Nb2PtSe2S4 in C2/m was studied in r²SCAN+rVV10, where its root mean square displacement (RMSD) of Pt along the crystallographic a axis at 298 K equals 0.098 Å, its Pt rms displacement from equilibrium along b, ⟨u_b²⟩^(1/2), at 298 K equals 0.102 Å, its u<sub>rms</sub> of Pt along c at 298 K equals 0.086 Å, its root mean square displacement (RMSD) of Nb along the crystallographic a axis at 298 K equals 0.094 Å, its Nb rms displacement from equilibrium along b, ⟨u_b²⟩^(1/2), at 298 K equals 0.073 Å and its u<sub>rms</sub> of Nb along c at 298 K equals 0.081 Å.

Within DFT-r2SCAN, Zr<sub>5</sub>Sn<sub>3</sub> in P6<sub>3</sub>/mcm, hexagonal is found to have a u<sub>rms</sub> of Zr along c at 298 K of 0.077 Å, a u<sub>rms</sub>,⊥c(Zr, 298 K) of 0.074 Å, a u<sub>rms</sub> of Sn along c at 298 K of 0.079 Å and a u<sub>rms</sub>,⊥c(Sn, 298 K) of 0.069 Å.

La<sub>3</sub>Nb<sub>2</sub>N<sub>6</sub> in I4/mmm, tetragonal was studied in DFT-r2SCAN, where its u<sub>rms</sub> of La along c at 298 K equals 0.069 Å, its u<sub>rms</sub>,⊥c(La, 298 K) equals 0.076 Å, its u<sub>rms</sub> of Nb along c at 298 K equals 0.061 Å, its u<sub>rms</sub>,⊥c(Nb, 298 K) equals 0.055 Å, its u<sub>rms</sub> of N along c at 298 K equals 0.093 Å and its u<sub>rms</sub>,⊥c(N, 298 K) equals 0.100 Å.

Within DFT-r2SCAN, Li5GaS4 in P21/m is found to have a root mean square displacement (RMSD) of S along the crystallographic a axis at 298 K of 0.107 Å, a S rms displacement from equilibrium along b, ⟨u_b²⟩^(1/2), at 298 K of 0.112 Å and a u<sub>rms</sub> of S along c at 298 K of 0.115 Å.